First-principles data

Formula & System & Theory & Remark & r(Si-Br) at the TS, bond formed [angstrom] & r(Si-H) at the TS, bond formed [angstrom] & r(Br-H) at the TS, bond broken [angstrom] & Si–Si distance at the saddle point, bond broken by the reaction [angstrom] & Lower bound for the TS imaginary mode (magnitude) [cm⁻¹] \\
\hline
Si(100)-(2×1), with one Br on each dimer atom & etch step (*Si)2SiBr2 + HBr(g) → (*Si)SiBr3 + *SiH (HBr breaking the Si-Si back bond; once the site has reacted with 1 Br2), 1.18 nm² cell & r2SCAN+rVV10 & includes the strain of a crowded layer; one ligand starts as a bridge to another atom; other bonds change too; the saddle covers only a later part of the step & 3.44 & 1.65 & 1.92 & 2.68 & 478 \\